First-principles data

[r2SCAN+rVV10] LiNbWO6 [P-421m], (100) surface, 9.4 Å film (remark: doubtful: it includes the strain energy of another functional's geometry): surface energy = 1.08 J/m²
[SevenNet-l3i5 (machine-learned potential)] PrRh2Si2 [I4/mmm, #139], (1 0 0) surface, 4.0 Å thick layer: surface energy = 1.48 J/m²
[DFT-HSE06] CaZrIr2 [P4/mmm, #123], (1 1 0) surface, 9.1 Å thick layer (remark: doubtful: it includes the strain energy of another functional's geometry): surface energy = 1.74 J/m²
[PET-MAD-S 1.6 (machine-learned potential)] TiNb2Cu [P4mm, #99], (1 1 0) surface, 9.2 Å thick layer: surface energy = 2.09 J/m²